PdRhO2 delafossite was studied in DFT (r2SCAN), where its theoretical density equals 8.33 g/cm^3, its signed distance to the hull of all other phases (positive above) equals -19 meV/atom, its energy of cohesion equals 4.54 eV atom⁻¹ and its density of states at the Fermi level equals 0.15 per eV per atom. Within DFT (r2SCAN), Ta6Fe7 (space group R-3m) is found to have a theoretical density of 13.21 g/cm^3, a signed distance to the hull of all other phases (positive above) of -4 meV/atom, an energy of cohesion of 6.28 eV atom⁻¹ and a density of states at the Fermi level of 0.78 per eV per atom. Within r²SCAN+rVV10, tetragonal RbInTe2 (space group I4/mcm, no. 140) is found to have a theoretical density of 5.27 g/cm^3, a signed distance to the hull of all other phases (positive above) of -83 meV/atom and an energy of cohesion of 3.02 eV atom⁻¹. Within DFT (r2SCAN), monoclinic Cu2NiSiO5 (space group C2/m, no. 12) is found to have a theoretical density of 4.84 g/cm^3, a signed distance to the hull of all other phases (positive above) of 45 meV/atom and an energy of cohesion of 5.04 eV atom⁻¹. Measurements on Al2Si2O5(OH)4 (P1) find a density of 2.6 g/cm³ (kaolinite, 298 K). Within r²SCAN+rVV10, triclinic Al2Si2O5(OH)4 (space group P1, no. 1) is found to have a theoretical density of 2.65 g/cm^3, a signed distance to the hull of all other phases (positive above) of 10 meV/atom and an energy of cohesion of 5.53 eV atom⁻¹. Within r²SCAN+rVV10, tetragonal CuGa3As2Se2 (space group P-4m2, no. 115) is found to have a theoretical density of 5.47 g/cm^3, a signed distance to the hull of all other phases (positive above) of 10 meV/atom and an energy of cohesion of 3.59 eV atom⁻¹. Within DFT (r2SCAN), Cs3MnH5 (space group I4/mcm) is found to have a theoretical density of 3.49 g/cm^3, a signed distance to the hull of all other phases (positive above) of -28 meV/atom and an energy of cohesion of 2.14 eV atom⁻¹. hexagonal CaLaPt8B2 (space group P6/mmm, no. 191) was studied in DFT (r2SCAN), where its theoretical density equals 14.87 g/cm^3, its signed distance to the hull of all other phases (positive above) equals -25 meV/atom, its energy of cohesion equals 6.17 eV atom⁻¹ and its density of states at the Fermi level equals 0.30 per eV per atom. kyawthuite (BiSbO4) was studied in DFT (r2SCAN), where its theoretical density equals 8.31 g/cm^3, its signed distance to the hull of all other phases (positive above) equals -73 meV/atom and its energy of cohesion equals 4.21 eV atom⁻¹. Within r²SCAN+rVV10, rhombohedral RbK2Au3Sb2 (space group R-3m, no. 166) is found to have a theoretical density of 6.88 g/cm^3, a signed distance to the hull of all other phases (positive above) of -13 meV/atom and an energy of cohesion of 2.98 eV atom⁻¹. Within DFT (r2SCAN), monoclinic Ba3As14 (space group P2_1/c, no. 14) is found to have a theoretical density of 4.92 g/cm^3, a signed distance to the hull of all other phases (positive above) of -15 meV/atom and an energy of cohesion of 3.29 eV atom⁻¹. Within DFT-PBEsol, V3Zn (space group Cmmm) is found to have a theoretical density of 6.95 g/cm^3, a signed distance to the hull of all other phases (positive above) of 5 meV/atom and a density of states at the Fermi level of 0.88 per eV per atom. Within DFT (r2SCAN), monoclinic Y2MgZrO6 (space group P2_1/c, no. 14) is found to have a theoretical density of 5.30 g/cm^3, a signed distance to the hull of all other phases (positive above) of 51 meV/atom and an energy of cohesion of 6.89 eV atom⁻¹. Within r²SCAN+rVV10, monoclinic Ag2HgSnSe2S2 (space group C2, no. 5) is found to have a theoretical density of 6.09 g/cm^3, a signed distance to the hull of all other phases (positive above) of 28 meV/atom and an energy of cohesion of 3.02 eV atom⁻¹. RbVBr3 (space group P63/mmc) was studied in DFT (r2SCAN), where its theoretical density equals 4.10 g/cm^3, its signed distance to the hull of all other phases (positive above) equals -33 meV/atom and its energy of cohesion equals 3.50 eV atom⁻¹. Within DFT (r2SCAN), GaSiO3 (space group P-31m) is found to have a theoretical density of 4.22 g/cm^3, a signed distance to the hull of all other phases (positive above) of 234 meV/atom and an energy of cohesion of 5.49 eV atom⁻¹. orthorhombic Zr3IrN (space group Cmcm, no. 63) was studied in DFT (r2SCAN), where its theoretical density equals 9.41 g/cm^3, its signed distance to the hull of all other phases (positive above) equals -16 meV/atom, its energy of cohesion equals 7.07 eV atom⁻¹ and its density of states at the Fermi level equals 0.50 per eV per atom. Within DFT (r2SCAN), triclinic HfWO4 (space group P-1, no. 2) is found to have a theoretical density of 10.20 g/cm^3 and an energy of cohesion of 7.12 eV atom⁻¹. CsAlO2 (space group Fd-3m) was studied in DFT (r2SCAN), where its theoretical density equals 4.75 g/cm^3, its signed distance to the hull of all other phases (positive above) equals -161 meV/atom and its energy of cohesion equals 5.26 eV atom⁻¹. Within r²SCAN+rVV10, stibioclaudetite (SbAsO3) (space group P21/c) is found to have a theoretical density of 5.12 g/cm^3, a signed distance to the hull of all other phases (positive above) of -15 meV/atom and an energy of cohesion of 4.27 eV atom⁻¹. In experiments on InSb (F-43m), the density is 5.782 g/cm³ (sphalerite, X-ray density) and the cohesive energy is 2.79 eV per atom (atomisation enthalpy). InSb was studied in DFT (r2SCAN), where its theoretical density equals 5.58 g/cm^3, its energy of cohesion equals 2.72 eV atom⁻¹ and its density of states at the Fermi level equals 0.001 per eV per atom. tetragonal MnCoGa (space group I4mm, no. 107) was studied in DFT (r2SCAN), where its theoretical density equals 7.93 g/cm^3, its signed distance to the hull of all other phases (positive above) equals -6 meV/atom, its energy of cohesion equals 3.84 eV atom⁻¹ and its density of states at the Fermi level equals 0.17 per eV per atom. Within DFT (r2SCAN), orthorhombic NbNi (space group Cmcm, no. 63) is found to have a theoretical density of 8.74 g/cm^3, a signed distance to the hull of all other phases (positive above) of 94 meV/atom, an energy of cohesion of 5.67 eV atom⁻¹ and a density of states at the Fermi level of 0.79 per eV per atom. tetragonal Mg3Al (space group I4/mmm, no. 139) (spin polarisation off) was studied in DFT (r2SCAN), where its theoretical density equals 2.02 g/cm^3, its energy of cohesion equals 2.16 eV atom⁻¹ and its density of states at the Fermi level equals 0.381 per eV per atom. rhombohedral CdAlSbTe (space group R3m, no. 160) was studied in r²SCAN+rVV10, where its theoretical density equals 5.11 g/cm^3, its signed distance to the hull of all other phases (positive above) equals 15 meV/atom and its energy of cohesion equals 2.96 eV atom⁻¹. Within DFT (r2SCAN), YCuSn2 (space group P21/m) is found to have a theoretical density of 7.07 g/cm^3, a signed distance to the hull of all other phases (positive above) of 92 meV/atom, an energy of cohesion of 4.05 eV atom⁻¹ and a density of states at the Fermi level of 0.17 per eV per atom. Within r²SCAN+rVV10, HgSO4·H2O (space group Pna21) is found to have a theoretical density of 5.56 g/cm^3, a signed distance to the hull of all other phases (positive above) of -4 meV/atom and an energy of cohesion of 3.68 eV atom⁻¹. Within DFT (r2SCAN), tetragonal ZrCoGe2 (space group P4/nmm, no. 129) is found to have a theoretical density of 7.59 g/cm^3, a signed distance to the hull of all other phases (positive above) of 23 meV/atom, an energy of cohesion of 5.05 eV atom⁻¹ and a density of states at the Fermi level of 0.43 per eV per atom. As measured, MgSiO3 (P21/c) has a density of 3.28 g/cm³ (monoclinic). Within DFT (r2SCAN), low clinoenstatite MgSiO3 is found to have a theoretical density of 3.15 g/cm^3, a signed distance to the hull of all other phases (positive above) of 110 meV/atom and an energy of cohesion of 5.94 eV atom⁻¹. Within DFT (r2SCAN), hexagonal ScPdBi (space group P6_3/mmc, no. 194) is found to have a theoretical density of 9.56 g/cm^3, an energy of cohesion of 4.11 eV atom⁻¹ and a density of states at the Fermi level of 0.465 per eV per atom. Within DFT (r2SCAN), TaO (space group Pm-3m) is found to have a theoretical density of 13.16 g/cm^3, a signed distance to the hull of all other phases (positive above) of 25 meV/atom, an energy of cohesion of 7.52 eV atom⁻¹ and a density of states at the Fermi level of 0.27 per eV per atom. Within DFT (r2SCAN), rhombohedral BiNi2ScO6 (space group R3, no. 146) is found to have a theoretical density of 6.89 g/cm^3, a signed distance to the hull of all other phases (positive above) of 59 meV/atom and an energy of cohesion of 5.03 eV atom⁻¹.